DFT results

When a two-dimensional crystal of UO2F2 (space group R-3m) (2-layer) is calculated with r2SCAN+rVV10+SOC, the hole mass (harmonic mean over directions) is 3.660 m_e.
When RuSbS (space group P2_1) is calculated with DFT-r2SCAN, the hole mass (harmonic mean over directions) is 0.672 m_e.
When a two-dimensional crystal of Te2Se (space group R3m) (1-layer-thick film) is calculated with vdW-DF-C09, the hole mass (harmonic mean over directions) is 0.731 m_e.
We ran DFT (LDA) on RhTeBr (space group P2_1/m) (remark: doubtful: the gap is so narrow that the bands may be inverted) and found that its hole mass (harmonic mean over directions) is 0.348 m_e.
We ran MGGAC on a two-dimensional crystal of Hf2ZrS4Se2 (space group Cm) (2-layer) and found that its hole mass (harmonic mean over directions) is 0.270 m_e.
When TaNb3N4O4 (space group C2) is calculated with OFR2, the hole mass (harmonic mean over directions) is 0.506 m_e and the energy of mixing from TaNO and NbNO in the I41md structure is 0.106 meV/atom.
When KGeTe3 (space group P-1) is calculated with HSEsol+SOC (remark: doubtful), the hole mass (harmonic mean over directions) is 0.738 m_e.
We ran DFT-r2SCAN on Al3In9P2Sb10 (space group Cm) and found that its hole mass (harmonic mean over directions) is 0.086 m_e and its energy of mixing from In6PSb5 and Al6PSb5 in the Pmm2 structure is 1.659 meV/atom.